First-principles data

NiAs-type NbS in P63/mmc, Te substituting for S, 1 in 18 by HSE06 hybrid DFT => density of states within about 0.4 eV of the Fermi level 0.500 states/eV per atom
CaAu₂Al in R-3m, Zr on the Ca site (Zr_Ca), 1 in 8 by r2SCAN meta-GGA => lattice constant a 4.459 Å, lattice constant c 14.55 Å, mean distance from the doped site to its 14 nearest neighbours 3.214 Å, change in volume per atom -3.644 %
Ba5Mg in C2/m, (100) surface, 13.6 Å film by HSE06 hybrid DFT => work function 2.44 eV
GeCu₂O₄ in Fddd, Ta on the Ge site (Ta_Ge), 1 in 4 by HSE06 hybrid DFT (remark: not the ground state) => theoretical widest gap near the Fermi level 2.535 eV, theoretical gap between filled and empty levels 0.000 eV, net spin moment of the cell 7 μB, largest spin moment on one atom 0.664 μB
HfTiZn2 in Fm-3m, neutral Hf vacancy, 32-atom cell by r²SCAN+SOC => density of states within about 0.4 eV of the Fermi level 0.700 states/eV per atom
chalcopyrite ZnSiSb₂(110) surface, 6.4 Å film by DFT-LDA (remark: doubtful) => work function 4.98 eV
RbLiCdS₂(010) surface in C2/m, 8.4 Å film by HISS => ionization potential 5.51 eV
Pd6TeSe7 in Cm by r²SCAN+D3(BJ) => formation energy -0.28 eV/atom
Nb3Cd2 in Fmmm by MS-PBEl => density of states within about 0.4 eV of the Fermi level 0.622 states/eV per atom
TiNi5Si in P4/mmm, neutral Ni-on-Ti antisite, 28-atom cell by HSE06 hybrid DFT => density of states within about 0.4 eV of the Fermi level 0.150 states/eV per atom, spin polarisation near the Fermi level -1.31 %, net spin moment of the cell 2.002 μB, largest spin moment on one atom 1.394 μB
La₅Ga₄Al(101) surface in P4/mmm, 7.3 Å film by r2SCAN meta-GGA => theoretical band gap 0.00 eV
CaCrF5 in C2/m, Fe substituting for Cr (site 1 of 2), 1 in 4 by DFT (PBEsol) => substitution energy 1.95 eV
KNaOsCl₆ in P312, Zn on the Na site (Zn_Na), 1 in 6 by BEEF-vdW => net spin moment of the cell 11 μB, largest spin moment on one atom 1.452 μB
MgCd₅S₂Se₄ in R3, P on the Se site (P_Se) (next to 3 Cd and 1 Mg), 1 in 8 by DD-RSH-CAM (remark: doubtful) => theoretical widest gap near the Fermi level 1.146 eV
Ba₃InSe₄Cl in I4/mcm, neutral Cl vacancy (V_Cl), 36-atom cell, from the pure elements by DFT (PBEsol) => formation energy 3.97 eV
FePO₄ in P-1, neutral O vacancy (V_O) (site 3 of 4), 36-atom cell, from the pure elements by DFT (PBEsol) => formation energy 4.09 eV
geikielite (MgTiO₃) by DFT-LDA => theoretical widest gap near the Fermi level 3.593 eV, theoretical gap between filled and empty levels 3.593 eV [observed: band gap 3.7 eV (298 K)]
rhombohedral graphite (C) in R-3m, Cl substituting for C, 3.12% Cl by DFT-LDA (remark: doubtful) => net spin moment of the cell 0.419 μB, largest spin moment on one atom 0.031 μB
CoNi₅Cu₄ in P4/mmm by MACE-MPA-0 (machine-learned potential) => elastic constant C44 110.5 GPa, Poisson's ratio (Hill average) 0.301, longitudinal speed of sound in a polycrystal 5.492 km/s, transverse speed of sound in a polycrystal 2.930 km/s, elastic Debye temperature 433.3 K
YHfCoAs₂(10-10) surface in P6₃mc, 10.4 Å film by HSE06 hybrid DFT (remark: doubtful: it includes the strain energy of another functional's geometry) => surface energy 1.97 J/m2
BaZnO2 in Pnma, (100) surface, 9.0 Å film by r2SCAN meta-GGA => electron affinity 1.44 eV
LiF₂H(10-10) surface in R-3m, 4.3 Å film by vdW-DF2 => theoretical smallest direct gap 5.542 eV
ZnO₂ in Pa-3, Li on the Zn site (Li_Zn), 1 in 16 by HSE06 hybrid DFT (remark: doubtful: it includes the strain energy of another functional's geometry) => substitution energy 0.48 eV
Pd₂GeSi(110) surface in P4mm, 9.6 Å film by DFT (PBEsol) => density of states within about 0.2 eV of the Fermi level 0.244 states/eV per atom